{"formula": "monoclinic tetrathiafulvalene (C6H4S4)", "case": "at a pressure of 4 GPa", "xc": "DD-r2SCANH", "computed minimum direct band gap [eV]": 2.300}
{"formula": "ZnSnBi2", "sg": "Pmmn", "case": "uniaxial [001] strain of -1%", "xc": "r2SCAN", "a [Å]": 3.437, "b-axis lattice constant [Å]": 6.090, "c [Å]": 10.49, "mass per unit volume [g/cm3]": 9.110, "mean distance to the closest neighbouring atom [Å]": 2.992, "distance from zinc to the closest atom in its first coordination shell [Å]": 2.959}